According to PBEsol ΔSCF on r2SCAN+rVV10 geometries, a surface W atom (bonded to H and 10 W; level with the adsorbate-free surface's top heavy atom; one of 2 alike) beside reacted NH2 (split into NH (on W) and H (on W)) on bare W(110) surface (coverage 0.88 per nm²) (remark: its lab check passed, but had no case like this; other products may be lower) has an E_B(W 4f7/2) (E_F = 0, calibrated to one experimental line) of 31.23 eV and a W 4f7/2 chemical shift referenced to the substrate's own W 4f7/2 line of -0.16 eV.